- AlCoLa2O6 (R-3, #148): r²SCAN+U shifted to the HSE06 gap refractive index at long wavelengths 2.16, electronic permittivity 4.67, refractive index at 589 nm 2.21, birefringence at long wavelengths 0.019, birefringence at 589 nm 0.021, Abbe number 30
- Zn2Pd3Ti (P4/mmm, #123): r²SCAN permittivity at 633 nm (ε1) -5.0, permittivity at 633 nm (ε2) 16